formula  case  method  remark  angle of the mode eigenvector to a ⟨110⟩ axis at one of the defect's two phosphorus atoms [°]
InP  P–P complex (P<sub>In</sub>–P<sub>In</sub>), charge -2, C1 symmetry, local vibrational mode: the 10th highest of 10 found about its light atoms, shared by the defect's P and P, in a phonon gap  r²SCAN  further local modes may be missing  17